Calculated properties

crystal & symmetry & method & spectral reflectance R(λ) at 450 nm [%] & spectral reflectance R(λ) at 550 nm [%] & spectral reflectance R(λ) at 633 nm [%] & spectral reflectance R(λ) at 650 nm [%] \\
\hline
Ac2AgOsO8 & P-1 & DFT (r2SCAN) & 36 & 35 & 33 & 32 \\
Fe$_7$Pt & Im$\bar{3}$m, #229 & DFT (r2SCAN) & 51 & 56 & 57 & 58 \\
NdCdTl & P6$_3$/mmc, #194 & DFT (r2SCAN) & 50 & 50 & 51 & 51 \\
ScHf$_3$Zr$_2$ & P$\bar{6}$2m, #189 & DFT (r2SCAN) & 56 & 58 & 57 & 57 \\
Lu2RuRh & Fm-3m & DFT (r2SCAN) & 35 & 40 & 56 & 58 \\
Sc2HfIr5B2 & P4/mbm & DFT (r2SCAN) & 47 & 47 & 50 & 50 \\
LaAgAuSi$_2$ & I$\bar{4}$m2, #119 & DFT (r2SCAN) & 50 & 48 & 45 & 45 \\
Sr$_3$RhTi$_2$O$_9$ & P4/mmm, #123 & DFT (r2SCAN) & 22 & 17 & 19 & 20 \\
Sc$_3$Rh$_2$Ge$_3$ & Cmcm, #63 & DFT (r2SCAN) & 46 & 45 & 50 & 50 \\
La$_4$CuN & Pmmn, #59 & DFT (r2SCAN) & 47 & 52 & 53 & 53 \\
Sc$_2$AsSe & Pmmn, #59 & DFT (r2SCAN) & 32 & 28 & 25 & 24 \\
Mg$_4$Pt$_2$Au$_3$ & C2/m, #12 & DFT (r2SCAN) & 56 & 64 & 72 & 72 \\